{"formula": "tetragonal Mg3F2Br4", "sg": "I4/mmm, No. 139", "case": "(100) surface, 11.6 Å slab", "xc": "DFT (PBEsol)", "mean distance to the nearest neighbour [Å]": 2.254, "distance between the film's outermost nuclei [Å]": 11.45, "shortest distance between two atoms [Å]": 1.851}
{"formula": "1T-PtSe2", "sg": "P-3m1", "case": "sheet, 4 layers", "xc": "PBE+D3(BJ)", "mean distance to the nearest neighbour [Å]": 2.522, "height between the outermost atoms [Å]": 17.24, "mean spacing of the layers [Å]": 4.877}
{"formula": "orthorhombic ordered Sc0.8In0.2N", "sg": "Immm, No. 71", "case": "(010) surface, 6.8 Å slab", "xc": "r2SCAN meta-GGA", "mean distance to the nearest neighbour [Å]": 2.221, "distance between the film's outermost nuclei [Å]": 4.602, "shortest distance between two atoms [Å]": 2.184}
{"formula": "MnFe2Ni3", "sg": "Pmmm", "case": "(110) surface, 8.1 Å film", "xc": "DFT (PBEsol)", "mean distance to the nearest neighbour [Å]": 2.418, "distance between the film's outermost nuclei [Å]": 6.527, "shortest distance between two atoms [Å]": 2.380}